| formula | symmetry | system | theory | remark | isotropic hyperfine constant a(²⁹Si) [MHz] | axial component b of the ²⁹Si hyperfine tensor (A∥ = a + 2b) [MHz] |
|---|---|---|---|---|---|---|
| sinoite (disilicon dinitride oxide) | - | C-H pair (C_N–H_i), charge -1, spin 1/2, about C1 symmetry, nucleus: Si with 1 O at 1.63 Å, 2 N at 1.73 to 1.75 Å and 1 C at 1.77 Å, 2.65 Å from the atom with the most spin | DD-PBE0 on HSE06 geometries | this charge is never the stable one; the isotropic part lacks core polarization | 11.0 | -2.59 |
| diamond cubic Si | Fd-3m | Sc on Si's site, charge 0, spin 1/2, about Cs symmetry, nucleus: Si with 4 Si at 2.32 to 2.36 Å, 2.32 Å from the atom with the most spin | r2SCAN on HSE06 geometries | sensitive to the k-mesh; rough, as it's sensitive to the k-mesh; the isotropic part lacks core polarization | 1.47 | -2.66 |
| β-Si3N4 | P63/m | C on N's site next to interstitial O, charge 0, spin 1/2, on the N site with 3 Si at a mean 1.74 Å, about Cs symmetry, nucleus: Si with 3 N at 1.71 to 1.74 Å and 1 C at 1.85 Å, 2.4 Å from the atom with the most spin | HSE06 | the isotropic part lacks core polarization | 5.70 | 0.73 |
| quartz (silica) | P3_221 | Ge-O pair (Ge_Si–O_i), charge +1, spin 1/2, about C1 symmetry, nucleus: Si with 4 O at 1.60 to 1.63 Å, 4.71 Å from the atom with the most spin | PBEsol on HSE06 geometries | the isotropic part lacks core polarization | -0.76 | -0.33 |